Calculated properties

Q: What does optB88-vdW give for In₃P₂Sb (Imm2, #44)?
A: The atomic volume is 29 Å^3/atom.